When TaNbW (Fmm2) is calculated with r²SCAN, the tantalum electric field gradient (Vzz) is -3.04 ×10²¹ V/m², the η of the EFG at Ta is 0.74, the magnitude of the Ta quadrupole coupling constant is 233 MHz, the highest nuclear quadrupole resonance frequency of tantalum is 47.0 MHz, the niobium electric field gradient (Vzz) is -3.14 ×10²¹ V/m² and the η of the EFG at Nb is 0.59.
We ran r2SCAN+rVV10 on CsAuS₃ (C2/c) and found that its cesium electric field gradient (Vzz) is 3.77 ×10²¹ V/m², its η of the EFG at Cs is 0.02, its magnitude of the Cs quadrupole coupling constant is 0.313 MHz and its highest nuclear quadrupole resonance frequency of cesium is 0.067 MHz.
When CaCuScSeS2 (Cmcm) is calculated with r²SCAN, the calcium electric field gradient (Vzz) is -1.33 ×10²¹ V/m², the η of the EFG at Ca is 0.98, the magnitude of the Ca quadrupole coupling constant is 1.31 MHz, the highest nuclear quadrupole resonance frequency of calcium is 0.252 MHz, the copper electric field gradient (Vzz) is 2.23 ×10²¹ V/m² and the η of the EFG at Cu is 0.41.
When FeInF₆ (P-31c) is calculated with r2SCAN+U, the iron electric field gradient (Vzz) is -1.32 ×10²¹ V/m², the η of the EFG at Fe is 0.00, the indium electric field gradient (Vzz) is -1.68 ×10²¹ V/m², the η of the EFG at In is 0.00, the magnitude of the In quadrupole coupling constant is 31.4 MHz and the highest nuclear quadrupole resonance frequency of indium is 5.24 MHz.
When BaMnTeO₆ (P312) is calculated with r2SCAN+U, the barium electric field gradient (Vzz) is -15.5 ×10²¹ V/m², the η of the EFG at Ba is 0.00, the magnitude of the Ba quadrupole coupling constant is 88.6 MHz, the highest nuclear quadrupole resonance frequency of barium is 44.3 MHz, the manganese electric field gradient (Vzz) is 1.06 ×10²¹ V/m² and the η of the EFG at Mn is 0.01.
We ran r²SCAN on CaNiCuAs₂ (I-4m2) and found that its calcium electric field gradient (Vzz) is -0.39 ×10²¹ V/m², its η of the EFG at Ca is 0.00, its magnitude of the Ca quadrupole coupling constant is 0.381 MHz, its highest nuclear quadrupole resonance frequency of calcium is 0.082 MHz, its nickel electric field gradient (Vzz) is 1.39 ×10²¹ V/m² and its η of the EFG at Ni is 0.00.
When Tl₃Bi₂TiTe₆ (C2/m) is calculated with r2SCAN+rVV10, the bismuth electric field gradient (Vzz) is 1.97 ×10²¹ V/m², the η of the EFG at Bi is 0.50, the magnitude of the Bi quadrupole coupling constant is 20.1 MHz, the highest nuclear quadrupole resonance frequency of bismuth is 3.28 MHz, the titanium electric field gradient (Vzz) is 6.00 ×10²¹ V/m² and the η of the EFG at Ti is 0.45.
We ran r2SCAN+rVV10 on BaCuAsSe₃ (P2₁/m) and found that its barium electric field gradient (Vzz) is -6.56 ×10²¹ V/m², its η of the EFG at Ba is 0.15, its magnitude of the Ba quadrupole coupling constant is 37.4 MHz, its highest nuclear quadrupole resonance frequency of barium is 18.8 MHz, its copper electric field gradient (Vzz) is 1.63 ×10²¹ V/m² and its η of the EFG at Cu is 0.40.